Calculated properties

* Cd1 Sb4 Zn1(103) surface in P41, No. 76: r2SCAN+rVV10 (remark: may be polar) surface energy 0.5 J/m2
* Mg1 Se4 Zn1(100) surface in P21/c, No. 14: r2SCAN+rVV10 surface energy 0.5 J/m2